Crystal  Space group  System  Functional  Approx. Ir share of PDOS(EF) [%]  Approx. V share of PDOS(EF) [%]
Ir  Fm-3m, #225  randomly placed V atoms on Ir sites, 12.0 for every 100 atomic sites of the perfect crystal  r²SCAN on PBEsol geometries  86  14